First-principles data

PBE0-D3(BJ)//ωB97X-D3(BJ) gives the gas-phase silylation MoHCp(CO)3 + Si2H6 → Mo(SiH3)Cp(CO)3 + SiH4 (remark: not checked against measurements) an activation enthalpy at 298 K (from separated reactants, singlet path) of 253.3 kJ/mol.
PW6B95-D3(BJ)//ωB97X-D3(BJ) predicts that the gas-phase ligand exchange WO2Cl2 + SiH2I2 → WO2ClI + SiH2ClI (remark: not checked against measurements) has an activation enthalpy at 298 K (from separated reactants, singlet path) of 82.3 kJ/mol.
PBE0-D3(BJ)//ωB97X-D3(BJ) predicts that the protolytic elimination of HBr from WBr3I2 + HI to form WBr2I3 in the gas phase (remark: the same calculation in ωB97M-V missed its lab check on activation energies; the saddle lies below the separated products; strong spin-orbit coupling is left out) has an activation enthalpy at 298 K (from separated reactants, doublet path) of 2.0 kJ/mol.
ωB97M-V//ωB97X-D3(BJ) gives the gas-phase protolysis SiF4 + CH3SH → SiF3SCH3 + HF (remark: this method missed its lab check on activation energies) an activation enthalpy at 298 K (from separated reactants, singlet path) of 149.4 kJ/mol.
PW6B95-D3(BJ)//ωB97X-D3(BJ) predicts that the gas-phase protolysis CrO2Cl2 + CH3OH → CrO2(CH3O)Cl + HCl (remark: the same calculation in ωB97M-V missed its lab check on activation energies) has an activation enthalpy at 298 K (from separated reactants, singlet path) of 61.0 kJ/mol.
PW6B95-D3(BJ)//ωB97X-D3(BJ) predicts that the gas-phase formation of InHCl$_2$ and SiCl(CH$_3$)$_3$ from InCl$_3$ and SiH(CH$_3$)$_3$ via ligand exchange (remark: not checked against measurements) has an activation enthalpy at 298 K (from separated reactants, singlet path) of 45.1 kJ/mol.
PW6B95-D3(BJ)//ωB97X-D3(BJ) (ωB97X-V for some structures) predicts that the gas-phase ligand exchange Co(CH2CHCH2)(CO)3 + AlH(CH3)2 → CoH(CO)3 + Al(CH2CHCH2)(CH3)2 (remark: not checked against measurements; the saddle lies below the separated products) has an activation enthalpy at 298 K (from separated reactants, singlet path) of 34.3 kJ/mol.
ωB97M-V//ωB97X-D3(BJ) gives the gas-phase addition Mo((CH3)3CN)2(N(CH3)2)2 + SiH4 → MoH(SiH3NC(CH3)3)((CH3)3CN)(N(CH3)2)2 (remark: not checked against measurements; part of the path wasn't followed, so the barrier may be higher) an activation enthalpy at 298 K (from separated reactants, singlet path) of 71.6 kJ/mol.
ωB97M-V//ωB97X-D3(BJ) predicts that the gas-phase oxidative addition Rh(EtCp) + CH3OH → RhH(CH3O)(EtCp) (remark: this method missed its lab check on activation energies) has an activation enthalpy at 298 K (from separated reactants, singlet path) of 8.8 kJ/mol.
ωB97M-V//ωB97X-D3(BJ) predicts that the gas-phase abstraction ScCp2Cl + H → ScCp2 + HCl (remark: this method missed its lab check on activation energies; the saddle lies below the separated products) has an activation enthalpy at 298 K (from separated reactants, doublet path) of 25.2 kJ/mol.
PW6B95-D3(BJ)//ωB97X-D3(BJ) predicts that the protolytic elimination of HF from Rh(CH$_3$O)$_2$F$_4$ + CH$_3$OH to form Rh(CH$_3$O)$_3$F$_3$ in the gas phase (remark: the same calculation in ωB97M-V missed its lab check on activation energies) has an activation enthalpy at 298 K (from separated reactants, quartet path) of 31.9 kJ/mol.
PBE0-D3(BJ)//ωB97X-D3(BJ) predicts that the bimolecular gas-phase exchange PtCl2(CO)2 + In(CH3)3 → Pt(CH3)Cl(CO)2 + In(CH3)2Cl (remark: not checked against measurements) has an activation enthalpy at 298 K (from separated reactants, singlet path) of 23.9 kJ/mol.
ωB97M-V//ωB97X-D3(BJ) predicts that the gas-phase protolysis TaH3Cp2 + HCOOH → TaH3(HCOO)Cp + CpH (remark: this method missed its lab check on activation energies; part of the path wasn't followed, so the barrier may be higher) has an activation enthalpy at 298 K (from separated reactants, singlet path) of 152.9 kJ/mol.
ωB97M-V//ωB97X-D3(BJ) gives the protolytic elimination of CH$_3$OH from Hf(CH$_3$O)$_4$ + N$_2$H$_4$ to form Hf(NH$_2$NH)(CH$_3$O)$_3$ in the gas phase (remark: this method missed its lab check on activation energies; the saddle lies below the separated products) an activation enthalpy at 298 K (from separated reactants, singlet path) of 0.8 kJ/mol.
PBE0-D3(BJ)//ωB97X-D3(BJ) gives the gas-phase formation of Sn(SiCl$_3$)Cl and SiCl$_4$ from SnCl$_2$ and Si$_2$Cl$_6$ by silylation (remark: not checked against measurements) an activation enthalpy at 298 K (from separated reactants, singlet path) of 114.4 kJ/mol.
r²SCAN-D4//ωB97X-D3(BJ) predicts that the oxidative addition Pt(CH$_2$CHCH$_2$)$_2$(g) + GeH$_4$(g) → PtH(CH$_2$CHCH$_2$)$_2$(GeH$_3$)(g) (remark: the same calculation in ωB97M-V missed its lab check on activation energies) has an activation enthalpy at 298 K (from separated reactants, singlet path) of 29.1 kJ/mol.
PW6B95-D3(BJ)//ωB97X-D3(BJ) predicts that the protolytic elimination of HBr from WBr3Cl2 + HCl to form WBr2Cl3 in the gas phase (remark: the same calculation in ωB97M-V missed its lab check on activation energies; strong spin-orbit coupling is left out) has an activation enthalpy at 298 K (from separated reactants, doublet path) of 6.9 kJ/mol.
r²SCAN-D4//ωB97X-D3(BJ) predicts that the gas-phase abstraction Mo((CH3)3CN)2Cl2 + CH3 → Mo((CH3)3CN)2Cl + CH3Cl (remark: the same calculation in ωB97M-V missed its lab check on activation energies; the saddle lies below the separated products) has an activation enthalpy at 298 K (from separated reactants, doublet path) of 72.7 kJ/mol.
PBE0-D3(BJ)//ωB97X-D3(BJ) gives the gas-phase abstraction TaH3Cp2 + NH2 → TaH2Cp2 + NH3 (remark: the same calculation in ωB97M-V missed its lab check on activation energies; strong spin-orbit coupling is left out) an activation enthalpy at 298 K (from separated reactants, doublet path) of -16.7 kJ/mol.
CCSD(T)//ωB97X-D3(BJ) gives the gas-phase protolysis SnClI3 + HI → SnI4 + HCl (remark: the same calculation in ωB97M-V missed its lab check on activation energies; its basis overbinds saddles with such heavy atoms, so the barrier is probably too low) an activation enthalpy at 298 K (from separated reactants, singlet path) of 80.8 kJ/mol.
PBE0-D3(BJ)//ωB97X-D3(BJ) gives SiH$_2$(CH$_3$)$_2$(g) + SiH$_4$(g) → 2 SiH$_3$CH$_3$(g) (remark: not checked against measurements) an activation enthalpy at 298 K (from separated reactants, singlet path) of 270.7 kJ/mol.
ωB97M-V//ωB97X-D3(BJ) gives the protolytic elimination of HF from GaFI$_2$ + HI to form GaI$_3$ in the gas phase (remark: this method missed its lab check on activation energies) an activation enthalpy at 298 K (from separated reactants, singlet path) of -9.7 kJ/mol.
r²SCAN-D4//ωB97X-D3(BJ) predicts that the gas-phase abstraction Rh(cod)Cp + F → Rh(cyclo[CH2CH2CHCHCH2CHCHCH])Cp + HF (cod: 1,5-cyclooctadiene) (remark: the same calculation in ωB97M-V missed its lab check on activation energies) has an activation enthalpy at 298 K (from separated reactants, doublet path) of -159.6 kJ/mol.
PW6B95-D3(BJ)//ωB97X-D3(BJ) predicts that the oxidative addition RhCl(CO)(g) + HBr(g) → RhHBrCl(CO)(g) (remark: the same calculation in ωB97M-V missed its lab check on activation energies) has an activation enthalpy at 298 K (from separated reactants, triplet path) of 8.0 kJ/mol.
PW6B95-D3(BJ)//ωB97X-D3(BJ) gives the protolytic elimination of C$_2$H$_6$ from Al(C$_2$H$_5$)$_2$F + HF to form Al(C$_2$H$_5$)F$_2$ in the gas phase (remark: the same calculation in ωB97M-V missed its lab check on activation energies) an activation enthalpy at 298 K (from separated reactants, singlet path) of -25.4 kJ/mol.
ωB97M-V//ωB97X-D3(BJ) gives the gas-phase abstraction Sc(Me-amd)Cp2 + H → Sc(CH3NC(CH3)NCH2)Cp2 + H2 (Me-amd: N,N'-dimethylacetamidinate) (remark: this method missed its lab check on activation energies) an activation enthalpy at 298 K (from separated reactants, doublet path) of 8.1 kJ/mol.
PBE0-D3(BJ)//ωB97X-D3(BJ) predicts that the gas-phase formation of MoH(O)$_2$Cl and GeH$_3$Cl from MoO$_2$Cl$_2$ and GeH$_4$ via ligand exchange (remark: not checked against measurements) has an activation enthalpy at 298 K (from separated reactants, singlet path) of 112.8 kJ/mol.
r²SCAN-D4//ωB97X-D3(BJ) gives the gas-phase abstraction Sb(N(CH$_3$)$_2$)3 + NH$_2$ → Sb(CH$_3$NCH$_2$)(N(CH$_3$)$_2$)2 + NH$_3$ (remark: the same calculation in ωB97M-V missed its lab check on activation energies) an activation enthalpy at 298 K (from separated reactants, doublet path) of -15.2 kJ/mol.
r²SCAN-D4//ωB97X-D3(BJ) gives the gas-phase insertion TaH3Cp2 + SiCl2 → TaH2(SiHCl2)Cp2 (remark: the same calculation in ωB97M-V missed its lab check on activation energies) an activation enthalpy at 298 K (from separated reactants, singlet path) of -64.2 kJ/mol.
PBE0-D3(BJ)//ωB97X-D3(BJ) predicts that the protolytic elimination of H$_2$ from GeHF$_3$ + HF to form GeF$_4$ in the gas phase (remark: the same calculation in ωB97M-V missed its lab check on activation energies) has an activation enthalpy at 298 K (from separated reactants, singlet path) of 146.3 kJ/mol.
PBE0-D3(BJ)//ωB97X-D3(BJ) gives the gas-phase oxygen transfer RhH(PF3)3 + N2O → RhH(O)(PF3)3 + N2 (remark: the same calculation in ωB97M-V missed its lab check on activation energies; a far lower saddle may exist) an activation enthalpy at 298 K (from separated reactants, singlet path) of 190.6 kJ/mol.
r²SCAN-D4//ωB97X-D3(BJ) gives the gas-phase protolysis NiH(tmeda)Cl + H2 → NiH2(tmeda) + HCl (tmeda: tetramethylethylenediamine) (remark: the same calculation in ωB97M-V missed its lab check on activation energies; the saddle lies below the separated products; a ground state's spin is unsure) an activation enthalpy at 298 K (from separated reactants, singlet path) of 49.3 kJ/mol.